Simulation summary

compound & space group & system & functional & remark & ΔE_sub [eV] \\
\hline
rhombohedral Ag3SBr (silver sulfobromide) & R3 & Te_S center, 1/7 substitution & LAK & doubtful: it includes the strain energy of another functional's geometry & 0.29 \\